Calculated properties

Mg3H2Cl4 (I4/mmm), (100) surface, 3.6 Å film by revPBE+D3(BJ) → valence band maximum below the vacuum level 7.37 eV
orthorhombic GeSiO4 (P21212, No. 18), (010) surface, d_slab = 4.7 Å by PBE → valence band maximum below the vacuum level 7.69 eV
InAl2P3 (Imm2), (100) surface, 7.9 Å film by LDA → valence band maximum below the vacuum level 5.77 eV
orthorhombic ZnNa2GeO4 (C2221, No. 20), (010) surface, d_slab = 7.7 Å by PBEsol → valence band maximum below the vacuum level 4.91 eV